DFT results

Crystal & Case & Functional & Remark & ¹¹⁵In quadrupole coupling C_Q (eQV_zz/h) [MHz] \\
\hline
amorphous InGaZnO$_4$ (a-InGaZnO$_4$) & In atom (bonded to 6 O; 3.09 Å from the defect) at an O vacancy holding one H (charge -1; as H on metal; the missing O was bonded to 3 In and 1 Zn; nearest metals Zn at 1.6 Å, In at 1.9 Å, In at 2.4 Å, In at 2.4 Å and Ga at 3.5 Å) & HSE06 on r2SCAN geometries & such values missed their lab check, which had only other elements; a learned potential made the glass; metals trap two of the electrons, and in HSE06 such forms are almost never as stable as charge +1 & 293 \\